We ran WC on the V_Ge[0] defect in GeSi10Sn in P3m1 (48-atom simulation cell, with respect to the elemental phases) (remark: doubtful: it includes the strain energy of another functional's geometry) and found that its formation enthalpy is 3.0 eV.
We ran HSE06 on the Au_i[0] defect in AuCoIn3 in P3m1 (30-atom simulation cell, with respect to the elemental phases) (remark: doubtful: it includes the strain energy of another functional's geometry) and found that its formation enthalpy is 1.2 eV.
When the Ag_Au[0] defect in AgAu2Pd5 in Pbam (32-atom simulation cell, with respect to the elemental phases) is calculated with r2SCAN, the formation enthalpy is 0.1 eV.
We ran PBEsol on the H_i[0] defect in InNi6Sb in P-6m2 (24-atom simulation cell, with respect to the elemental phases) and found that its formation enthalpy is -0.4 eV.
When the V_S[0] defect (site 6 of 7) in S7SeTaW3 in Pm (24-atom simulation cell, with respect to the elemental phases) is calculated with r2SCAN (remark: doubtful: it includes the strain energy of another functional's geometry), the formation enthalpy is 3.4 eV.
When the In_Cd[0] defect in spinel CdIn2Se4 (28-atom simulation cell, with respect to the elemental phases) is calculated with r2SCAN, the formation enthalpy is 0.7 eV.
We ran r2SCAN on a neutral Br-on-Ca antisite in KCaBr3 in R-3 (30-atom cell, from the pure elements) and found that its formation enthalpy is 8.8 eV.
When the V_Cu[0] defect in CaCu4In in F-43m (24-atom simulation cell, with respect to the elemental phases) is calculated with HSE06 (remark: doubtful: it includes the strain energy of another functional's geometry), the formation enthalpy is 1.0 eV.
We ran LDA on the V_W[0] defect (site 2 of 2) in hP16-B3W (supercell size: 48 atoms, chemical potential limit: B-rich) (remark: doubtful: it includes the strain energy of another functional's geometry) and found that its formation enthalpy is 4.3 eV.
We ran rev-vdW-DF2 on a neutral Xe interstitial in α-Bi2SeO5 in Aem2 (32-atom cell, from the pure elements) and found that its formation enthalpy is 3.4 eV.
When the V_O[0] defect (next to 2 Ga) in Ba2GaNbO6 in P4/mmm (30-atom simulation cell, with respect to the elemental phases) is calculated with MACE-MPA-0+D3(BJ) (machine-learned potential), the formation enthalpy is 3.9 eV.
We ran r2SCAN on the V_Cr[0] defect (site 1 of 2) in Cr2GeMnSe6 in R3 (30-atom simulation cell, with respect to the elemental phases) and found that its formation enthalpy is 2.8 eV.
We ran HSE06 on the V_Te[0] defect (site 8 of 8) in CdTe8Zn7 in P3m1 (48-atom simulation cell, with respect to the elemental phases) and found that its formation enthalpy is 3.3 eV.
When the V_Te[0] defect (site 3 of 4) in NbSe4Te4W3 in P3m1 (36-atom simulation cell, with respect to the elemental phases) is calculated with HSE06 (remark: doubtful: it includes the strain energy of another functional's geometry), the formation enthalpy is 1.6 eV.
We ran optB86b-vdW on the V_Nb[0] defect in MnNb2Ta2 in I4/mmm (25-atom simulation cell, with respect to the elemental phases) (remark: doubtful: it includes the strain energy of another functional's geometry) and found that its formation enthalpy is 2.9 eV.
We ran r2SCAN on the V_Sc[0] defect (site 2 of 3) in BiSb4Sc5 in Immm (30-atom simulation cell, with respect to the elemental phases) and found that its formation enthalpy is 4.1 eV.
When the Mg_In[0] defect in InIr2Mg in Fm-3m (32-atom simulation cell, with respect to the elemental phases) is calculated with PBEsol (remark: doubtful), the formation enthalpy is 0.0 eV.
We ran PBEsol on the B_Si[0] defect in BNi6Si2 in P31m (27-atom simulation cell, with respect to the elemental phases) and found that its formation enthalpy is 1.4 eV.
We ran r2SCAN on the V_O[0] defect in Ba2CaFeO6 in Fm-3m (30-atom simulation cell, with respect to the elemental phases) and found that its formation enthalpy is 0.2 eV.
When the V_S[0] defect (site 4 of 6) in HfS6Se4Sn4 in P3m1 (45-atom simulation cell, with respect to the elemental phases) is calculated with r2SCAN+D3(BJ), the formation enthalpy is 1.8 eV.
When the V_As[0] defect (site 1 of 4) in As2Ga3P in P3m1 (36-atom simulation cell, with respect to the elemental phases) is calculated with PBEsol (remark: doubtful), the formation enthalpy is 3.1 eV.
When the V_Nb[0] defect (site 3 of 3) in Nb7Ru in I4/mmm (supercell size: 32 atoms, chemical potential limit: Nb-rich) is calculated with PBEsol, the formation enthalpy is 3.5 eV.
When the Ca_Al[0] defect (5-fold site) in Al3Ca2MgZn4 in P-4m2 (30-atom simulation cell, with respect to the elemental phases) is calculated with r2SCAN, the formation enthalpy is 1.2 eV.
When a neutral S-on-As antisite in AsS in C2/m (36-atom cell, As-rich) is calculated with HSE06+D3(BJ) (remark: doubtful: it includes the strain energy of another functional's geometry), the formation enthalpy is 1.6 eV.